First-principles data

formula & space group & case & theory & remark & result \\
\hline
(001)-oriented polar orthorhombic Hf$_{0.5}$Zr$_{0.5}$O$_{2}$ (space group Pca2_1) between short-circuited vanadium-terminated VN(111) electrodes & - & 8 cation planes thick, ordered alloy, rock-salt VN strained to fit the film, abrupt single-domain model, polarization counted from cubic fluorite, polarized from bottom to top, with one O moved from the film's outermost layer into the electrode at the bottom interface, one per 79 Å², neutral cell & r2SCAN+rVV10 & not checked against measurements; an electrode reconstructed; the defect may be spread over several sites & distance from the moved O to the nearest O (after relaxation) 2.74 Å; distance of the migrated O to its nearest N in the relaxed structure 2.82 angstrom \\
zinc-blende GaAs & F-43m & Ga on As's site next to N on As's site, charge -1, spin 1/2, about C1 symmetry, nucleus: N with 4 Ga at 2.03 to 2.07 Å, part of the defect, 3.96 Å from the atom with the most spin & r2SCAN on HSE06 geometries & in a test radical the isotropic part was over 25% off the all-electron value & a$_{iso}$(¹⁴N) -0.81 MHz; ¹⁴N dipolar HFCC A$_{dip}$ (A∥ = A$_{iso}$ + 2A_dip) -0.14 MHz \\
zincblende BN & - & carbon–sulfur defect pair (C$_\text{B}$–S$_\text{N}$), lowest-energy configuration for each charge state & hybrid DFT (HSE06) & the pair may not be bound; not checked against measurements & (2+/+) level relative to the valence band maximum 4.05 eV; ∂(ε(+2/+1) − E$_{VBM}$)/∂P 6 meV/GPa; linear pressure coefficient of E$_{CBM}$ − ε(+2/+1) -3 meV/GPa \\
cubic Si & Fd$\bar{3}$m, no. 227 & O substituting for Si at the 90° Shockley partial, Burgers vector 1/6⟨112⟩, line along ⟨110⟩, glide plane (111), core structure: glide set, with the double-period reconstruction, one defect per 15.4 Å of line & DFT (r2SCAN) & not checked against measurements & charge transition level ε(0/-1) in the bulk, relative to the VBM 0.55 eV \\
bilayer of ZrSSe (S-Zr-Se from the bottom) on GaSe in AbbA AbC stacking & - & stacking listed bottom to top, anions in uppercase, layers strained to a common in-plane lattice constant & rev-vdW-DF2 & not checked against measurements; sensitive to the choice of valence shells & interlayer sliding energy relative to the AbbA BcA registry 68.61 meV per unit cell; interlayer gap Δz between the interfacial atomic planes 3.622 angstrom \\
regular Al–O bond, near-interface, Al$_{2}$O$_{3}$ on InP(001) with In termination & - & 1.3 Å into the amorphous Al2O3 from interface 1, the upper cation-terminated (001) face of InP against Al2O3, total charge 0, reaction: among the atoms of Al-O + HF, a step that breaks In-O, O-Al, Al-F, Al-O and O-H and forms In-F, In-O, O-H and Al-F & DFT (r2SCAN) & one path at one site in one model; a more direct path may be much lower; an end point may not be fully relaxed; more than one step, with one saddle converged; the path dips below its start; the products have a lower arrangement; only H's modes are counted, with one too many at the saddle; not checked against measurements & ZPE(TS) − ZPE(initial state), H isotope -0.004 eV; zero-point energy contribution to the forward reaction barrier for deuterium -0.003 eV; zero-point shift of the backward barrier, protium -0.006 eV; zero-point vibrational energy correction to the reverse activation barrier, deuterium isotope -0.004 eV; ZPE correction to the reaction energy (H) 0.002 eV; zero-point energy contribution to ΔE of reaction, with deuterium 0.001 eV \\
clean Al(111) & - & surface Al atom (bonded to 9 Al, and to F of the adsorbate; 0.3 Å above the adsorbate-free surface's top heavy atom) beside reacted SF6 (split into F3S (with no bond to the surface) and 3 × F (on Al)), coverage 0.91 × 10¹⁴ cm⁻² & RPBE ΔSCF on r2SCAN+rVV10 geometries & its lab check passed, but had no case like this; other products may be lower & Al 2p3/2 core-level binding energy relative to E$_{F}$ (calibrated against one experimental peak) 72.99 eV; aluminum 2p3/2 core-electron binding energy shift (ΔCEBE) from the same level in the substrate 0.34 eV \\
aqueous H$_{2}$O$_{2}$ etch step on an oxidized Ti nitride surface (cluster TiF$_{3}$-NHTi(OH)$_{3}$, Ti-N bond broken, O-O bond kept) & - & plus 3 explicit H2O, etchant conc. 1 M, route beginning with attachment of the incoming group to the metal & B3LYP-D4/C-PCM & this method missed its lab check; the metal has fewer neighbors than in many solids, so may react far more easily than its film; the metal may hold too few waters; ωB97M-V's barriers on metals are below measured ones; forms with a further bridge, which can be much lower, were left out & free energy difference at 25 °C between the two points that fix the ωB97M-V barrier (upper minus lower) 15.4 kJ mol⁻¹ \\
monoclinic HfO$_{2}$ & - & sulfur–zirconium defect pair (S$_\text{O}$–Zr$_\text{Hf}$), charge +1, spin 1/2, on the O site with 3 Hf at a mean 2.08 Å, about C1 symmetry, nucleus: Hf with 6 O at 2.05 to 2.25 Å and 1 S at 2.43 Å, 2.43 Å from the atom with the most spin & r2SCAN on HSE06 geometries & this charge is never the stable one & N↑ − N↓ in the atom's Voronoi cell 0.013 electrons \\
GaN(0001) with H$_{2}$O adsorbed on a quarter of the first-layer Ga atoms and OH on all the others & - & Al atom (in C2H6Al; bonded to 2 C, and to 2 O of the surface) of the adsorbed product of the step O-H* + AlMe3 → O-AlMe2* + CH4, coverage 0.95 × 10¹⁴ cm⁻² & r2SCAN ΔSCF on r2SCAN+rVV10 geometries & not checked against measurements; the slab has an unscreened polarization field; the surface is metastable, as it has a lower form; the product may have lower forms & XPS chemical shift of Al 2p3/2 with respect to Al bound to 3 C in gaseous trimethylaluminium -1.07 eV; initial-state component of the Al 2p3/2 core-level shift (CLS) with respect to Al bonded to 3 C in the free AlMe3 molecule 0.17 eV; core-hole screening contribution to the Al 2p3/2 BE shift, referenced to Al bonded to 3 C in gaseous Al(CH3)3 -1.24 eV \\
amorphous In-Ga oxide (In:Ga = 2:1) & - & O atom (bonded to 3 In and 1 Ga at 1.93 to 2.28 Å), defect-free, quenched sample 7 & r2SCAN with semicore states & such values missed their lab check; a learned potential made the glass & C_Q (e²qQ/h) of ¹⁷O 3.18 MHz \\
interstitial H in amorphous In-Ti oxide (In:Ti = 5:1) & - & - & hybrid DFT (HSE06) & a learned potential made the glass; not checked against measurements; the RPA puts such levels lower in energy; single trapped electrons weren't searched, and may be lower in hybrids & s.d. across samples of the charge transition level (CTL) for +1/-1 (each charge at its own lowest-energy site, hydride-only data for charge -1) 0.12 eV; σ over samples of E(+1/-1), each charge state at its most stable site 0.04 eV \\
a-InGaZnO (In:Ga:Zn = 2:1:2) & - & O atom (bonded to 3 In at 2.06 to 2.10 Å), sample 7, generated by quenching, no defect introduced & LAK on r2SCAN geometries & such values missed their lab check; a learned potential made the glass & C_Q (e²qQ/h) of ¹⁷O 4.28 MHz \\
the reaction Ta(N(CH3)2)5(NH3)* → Ta(N(CH3)2)5(NH2)* + H* on N-terminated ε-TaN(10-11) & - & - & RPBE//rev-vdW-DF2 & this method puts whole depositions too far uphill & ΔE$_{rxn}$ (species adsorbed separately) -0.61 eV \\
cubic Al$_{3}$Lu & Pm$\bar{3}$m, no. 221 & oxygen–vacancy defect pair (O$_\text{i}$–V$_\text{Lu}$) & DFT (r2SCAN) & not checked against measurements & formation energy relative to the most stable O site in the extreme Al-rich limit, where a native defect has zero formation energy 0.00 eV; formation energy relative to the most stable O site in the extreme Lu-rich limit, where a native defect has zero formation energy 2.73 eV; ΔE$_{f}$ relative to the most stable O site (midpoint chemical potentials) 1.22 eV \\
the reaction NbBr5* + H* → NbBr4* + HBr* on Si-terminated NbSi2(10-12) precovered with 9.8 H per nm² & - & 1.53 nm² cell & RPBE//rev-vdW-DF2 & the barrier may be too high, as the path starts above the reactants' lowest state; the saddle has no imaginary mode on a rigid slab; the layer rearranges into a higher form than its reference, and a lower one may exist; the clean surface's value is doubtful & change in apparent activation energy relative to the clean surface, both measured from the gas phase 1.91 eV \\
hexagonal La$_{2}$O$_{3}$ & - & aluminum–yttrium defect pair (Al$_\text{La}$–Y$_\text{La}$), charge +1, spin 1/2, about C1 symmetry, nucleus: Y with 7 O at 2.25 to 2.61 Å, part of the defect, 2.47 Å from the atom with the most spin & PBEsol on HSE06 geometries & a lower, rearranged state exists; the isotropic part lacks core polarization & A$_{iso}$(⁸⁹Y) 5.45 MHz; ⁸⁹Y dipolar hyperfine coupling constant T (A∥ = A$_{iso}$ + 2T) 0.15 MHz \\
N(CH3)3 adsorbed on Al-terminated NiAl(100) & - & - & RPBE//rev-vdW-DF2 & the same calculation in rev-vdW-DF2 missed its lab check & E$_{ads}$ (negative if bound) -0.35 eV; energy of formation from CH$_{4}$(g), NH$_{3}$(g) and H$_{2}$(g) 2.82 eV \\
reaction Si$_{3}$H$_{8}$* + F* → SiH$_{3}$SiH$_{2}$SiH$_{2}$* + HF* on Mo/Si-terminated tetragonal MoSi$_{2}$(110) & - & - & harmonic transition-state theory on RPBE//rev-vdW-DF2 & a bond is so stretched that an adsorbate may be little more than its pieces & log10 of the reverse rate constant in s⁻¹ at 300 °C, per site at unit coverages 8.7 \\
SiF$_{4}$ on the pristine bixbyite Y$_{2}$O$_{3}$ (111) surface & - & coverage 0.52 per nm², reacted: split into SiF3 (on O and Y) and F (on Y), 1 Si-F bond opened & rev-vdW-DF2//r2SCAN+rVV10 & not checked against measurements; other products may be lower & reactive adsorption energy relative to the gas-phase molecule (negative = exothermic) -2.76 eV \\
SiO2 on Si3N4 & - & Si dangling bond (backed by three N) with added Br (charge 0; 2.6 Å into the amorphous Si3N4 from the interface; nearest its centre are Br at 1.1 Å, Si at 1.1 Å and N at 2.3 Å) in a stack & PBEsol on HSE06 geometries & atoms' shifts narrowly missed their lab check; one small model of the interface & mean initial-state Si 2p core-level shift (CLS) in binding energy due to the defect for 2 atoms at 3.9 Å from its centre 0.04 eV; initial-state contribution to the defect-induced N 1s binding-energy shift of an atom 4.1 Å from the defect's center 0.00 eV; initial-state contribution to the defect-induced N 1s binding-energy shift of an atom 4.4 Å from the defect's center 0.00 eV \\
polar Pca2₁ ZrO$_{2}$ containing Lu on 6.25% of cation sites together with compensating O-site vacancies on 1.56% of O sites & - & (001) film under 0% biaxial strain, one quasirandom Zr$_{30}$Lu$_{2}$O$_{63}$ supercell, lowest of the unconstrained polarization-reversal paths found, 32 f.u. reversed & r2SCAN+rVV10 & - & cell volume per cation at the saddle point 34.15 Å3; computed band gap (at the transition state) 4.21 eV \\
gas-phase oxidative addition MoHCp(CO)2 + CH4 → MoH2(CH3)Cp(CO)2 & - & - & ωB97X-D3(BJ) & - & S(TS) − S(separated reactants) at 298 K and 1 bar on the singlet spin surface -147.1 J/(mol K); ΔE$_{ZPE}$ (singlet TS minus separated reactants) -0.1 kJ mol⁻¹ \\
amorphous InGaZnO$_{4}$ bearing 6.9 OH groups per square nanometer & - & surface O atom (bonded to In, and to B of the adsorbate; 0.1 Å above the adsorbate-free surface's top heavy atom) beside the adsorbed product of the step O-BCl2* + H2O → O-BCl(OH)* + HCl (earlier: BCl3 binds at O-H and loses Cl as HCl), coverage 0.86 × 10¹⁴ cm⁻² & PBEsol ΔSCF on r2SCAN+rVV10 geometries & its lab check passed, but had no case like this; one small patch, and a learned potential made the glass; the surface is metastable, as it has a lower form; the product may have lower forms & O 1s core ionization energy (relative to the vacuum level of the surface with no adsorbate, calibrated using one experimental peak) 535.52 eV; oxygen 1s core-electron binding energy shift (ΔCEBE) from the same level in the substrate 0.88 eV \\
iridium incorporated substitutionally at one site in the highest atomic plane of the stepped rhodium (211) surface & - & - & BEEF-vdW on rescaled rev-vdW-DF2 geometries & the same calculation in rev-vdW-DF2 missed its lab check on pure metals & ΔE$_{sub}$ (Ir from Ir(s), Rh to Rh(s)) 0.30 eV; segregation energy ΔE$_{seg}$ referenced to a like site 4.5 Å beneath the surface (negative values favour this site) 0.36 eV \\
H elimination from AlH$_{3}$(N(CH$_{3}$)$_{3}$)* on Ru(0001) precovered by 9.8 O/nm², yielding AlH$_{2}$(N(CH$_{3}$)$_{3}$)* + H* & - & slab cell with a surface area of 1.02 nm² & optB88-vdW//rev-vdW-DF2 & the same calculation in rev-vdW-DF2 missed its lab check on clean surfaces' barriers; the layer rearranges into a higher form than its reference, and a lower one may exist; any barrier to entering the layer is left out & transition-state level on the energy profile, with the gas-phase reactant as zero -2.99 eV \\
4H-SiC & P63mc & Ge on Si's site next to Mg on Si's site, on the hexagonal site of Si and the quasi-cubic site of Si, net spin 2 μB at charge 0 and 1 μB at charge -1 & DFT (r2SCAN) & the pair isn't bound at some charges; such values missed their lab check & emission FWHM at 0 K for electron capture in charge state 0 0.30 eV \\
the aqueous cleavage of the Si-N bond of Si(CH3)(OH)2-NHSiH3 (a cluster model of SiCN) by two HF & - & 3 further explicit waters, etchant at 1 mol/L, its parts already together, associative path & LC-ωPBE-D3(BJ)/SMD//B3LYP-D4 & this method missed its lab check & Gibbs energy change ΔG for forming the prereaction complex from the separated reactants at 25 °C 18.6 kJ mol⁻¹; ΔG$_{TS1}$ relative to the sum of the isolated reactants (Si–F bond making, T = 25 °C) 40.8 kJ mol⁻¹; Gibbs energy of the addition intermediate at 25 °C measured from the isolated reactants 3.6 kJ mol⁻¹; Gibbs energy of the Si–N cleavage transition state (TS2) at 25 °C measured from the reactants at infinite separation 11.9 kJ mol⁻¹; relative free energy of the product complex (PC) at 25 °C, with the sum of the isolated reactants set to zero -41.2 kJ mol⁻¹ \\
CoAl & Pm-3m & randomly placed interstitial C atoms, 6.1 per 100 lattice sites, begun with parallel moments & DFT (PBEsol) & not fully relaxed & density ρ 6.09 g cm⁻³; (V − V$_{perfect}$)/V$_{perfect}$ at equal number of lattice sites (uncertainty ≥ 0.5 pp) 6.2 % \\
gaseous TaF5(OMe2) & - & name: (dimethyl ether)pentafluorotantalum & binary-encounter-Bethe (BEB) theory on G0W0 levels//ωB97X-D3(BJ) & not checked against measurements & total electron ionization cross section at 15 eV 0.248 Å²; total electron ionization cross section at 20 eV 2.96 Å²; total electron ionization cross section at 30 eV 8.28 Å²; total electron ionization cross section at 50 eV 13.8 Å²; total electron ionization cross section at 70 eV 16.0 Å²; total electron ionization cross section at 100 eV 16.8 Å² \\
nitrided SiO2 on the polar faces of 4H-SiC & - & Si atom (bonded to 1 H at 1.47 Å, 3 O at 1.71 to 1.75 Å and 1 N at 1.89 Å; bonded to the added H; 2.4 Å into the amorphous SiO2 from the interface at the Si face (0001) of 4H-SiC) at interstitial H (charge -1; 2.1 Å into the amorphous SiO2 from the interface at the Si face (0001) of 4H-SiC) in a stack & r2SCAN ΔSCF on HSE06 geometries & atoms' shifts narrowly missed their lab check; one small model of the interface; the frozen core made Si's shifts 12% too large in test molecules & Si 2p BE shift vs. the same atom without the defect -1.96 eV \\
In$_{2}$O$_{3}$ with an amorphous structure & - & reaction In-O + HCl → In-Cl + H-O of one molecule with one In-O bond, one representative 2.27 Å bond, the attacked indium having 5 O neighbours and the leaving O having 4 In neighbours at 89°, 92° and 115° from the bond, in the reacted configuration & r2SCAN+rVV10 & a learned potential made the glass; other bonds change too; the molecule falls apart with no barrier & partial charge of the attacked indium from Bader analysis 1.89 e; net atomic charge of the leaving O from Bader analysis -1.30 e; q$_{Bader}$(Cl of the molecule) -0.67 e; Bader charge of the transferred hydrogen 0.61 e \\